PBE predicts that a neutral Mg vacancy (site 2 of 2) in Mg3Zn2O5 (R-3m) (40-atom cell) has an average outward breathing displacement of the defect's nearest neighbours of 0.137 Å and a largest displacement of a host atom of 0.167 Å. PBE gives a neutral silicon monovacancy (V_{Si}) in FeB-type SiTi (calculated in a cell of 32 atoms) an average outward breathing displacement of the defect's nearest neighbours of -0.021 Å and a largest displacement of a host atom of 0.130 Å. r2SCAN gives a neutral platinum monovacancy (V_{Pt}) in Cu5Pt (Cmmm, no. 65) (calculated in a cell of 36 atoms) an average outward breathing displacement of the defect's nearest neighbours of -0.055 Å and a largest displacement of a host atom of 0.073 Å. PBEsol predicts that a neutral scandium monovacancy (V_{Sc}) (site 1 of 2) in N5Sc4Y (C2/m, no. 12) (calculated in a cell of 30 atoms) has an average outward breathing displacement of the defect's nearest neighbours of 0.178 Å and a largest displacement of a host atom of 0.228 Å.